First-principles data

Within DFT (PBEsol), NaSr2AcTe2Se2 (P2/m) (+3% [010] uniaxial strain) is found to have an E_strained − E_unstrained of 5.105 meV per atom and a uniaxial tensile stress (negative in compression) of 1.674 GPa.
Within PET-MAD-S 1.6+D3(BJ) (machine-learned potential), CdSiN2 (I-42d) (biaxially strained by -1.2% in the (001) plane) is found to have an E_strained − E_unstrained of 2.528 meV per atom and an average in-plane stress (σxx + σyy)/2 (tensile > 0) of -2.935 GPa.
Within PET-OMat-S (machine-learned potential), In2Ga2As3Sb (P3m1) (+0.5% biaxial strain in the (0001) plane) is found to have an E_strained − E_unstrained of 0.409 meV per atom and an average in-plane stress (σxx + σyy)/2 (tensile > 0) of 0.461 GPa.
Within r2SCAN meta-GGA, scandium orthotantalate (I-4m2) (-1.5% [001] uniaxial strain) is found to have an E_strained − E_unstrained of 1.423 meV per atom and a uniaxial tensile stress (negative in compression) of -2.079 GPa.
Within r2SCAN+rVV10, ordered GaTe0.25S0.75 (P3m1) (biaxially strained by -2.25% in the (0001) plane) is found to have an E_strained − E_unstrained of 10.99 meV per atom and an average in-plane stress (σxx + σyy)/2 (tensile > 0) of -3.414 GPa.
Within r2SCAN meta-GGA, Ag2BiAsO6 (C2) (-1.2% [100] uniaxial strain) is found to have an E_strained − E_unstrained of 0.912 meV per atom and a uniaxial tensile stress (negative in compression) of -1.717 GPa.
Rb3TeF (Pm-3m) (biaxially strained by +3% in the (001) plane) was studied in DFT-LDA, where its E_strained − E_unstrained equals 8.655 meV per atom and its average in-plane stress (σxx + σyy)/2 (tensile > 0) equals 1.458 GPa.
Within SevenNet-l3i5 (machine-learned potential), ordered Mg0.5Zn0.5Se0.5Te0.5 (R3m) (biaxially strained by -1.6% in the (0001) plane) is found to have an E_strained − E_unstrained of 4.315 meV per atom and an average in-plane stress (σxx + σyy)/2 (tensile > 0) of -1.540 GPa.
Within vdW-DF3-opt1, ordered Hg0.5Mg0.5Se (Pmc2_1) (biaxially strained by +3.6% in the (001) plane) is found to have an E_strained − E_unstrained of 16.28 meV per atom and an average in-plane stress (σxx + σyy)/2 (tensile > 0) of 2.568 GPa.
Rb3CuI2 (Immm) (biaxially strained by +1.5% in the (001) plane) was studied in SG4, where its E_strained − E_unstrained equals 0.941 meV per atom and its average in-plane stress (σxx + σyy)/2 (tensile > 0) equals 0.218 GPa.
Within PET-OMat-S+D3(BJ) (machine-learned potential), CuAl3P2Se2 (P-4m2) (ε_biax = +2% in the (001) plane, all other strains zero) is found to have an E_strained − E_unstrained of 8.817 meV per atom and an average in-plane stress (σxx + σyy)/2 (tensile > 0) of 3.259 GPa.
ordered Hg0.8Zn0.2Se0.4Te0.6 (Imm2) (applied [001]–[010] shear of +3%) was studied in HSEsol, where its E_strained − E_unstrained equals 2.064 meV per atom and its shear stress equals 0.730 GPa.
CsKWO2F4 (Cm) (biaxially strained by +1.5% in the (001) plane) was studied in r2SCAN meta-GGA, where its E_strained − E_unstrained equals 1.015 meV per atom and its average in-plane stress (σxx + σyy)/2 (tensile > 0) equals 0.580 GPa.
zinc-blende BP (F-43m) (+2% uniaxial strain along [110], other dimensions held) was studied in optPBE-vdW, where its E_strained − E_unstrained equals 5.375 meV per atom and its uniaxial tensile stress (negative in compression) equals 7.235 GPa.
delafossite ScCuO2 (R-3m) (-1.6% uniaxial strain along [1-100]) was studied in r2SCAN meta-GGA, where its E_strained − E_unstrained equals 1.917 meV per atom and its uniaxial tensile stress (negative in compression) equals -3.018 GPa.
Ba2Lu2O5 (P4/mmm) (biaxially strained by +3% in the (001) plane) was studied in DFT (PBEsol), where its E_strained − E_unstrained equals 21.87 meV per atom and its average in-plane stress (σxx + σyy)/2 (tensile > 0) equals 6.800 GPa.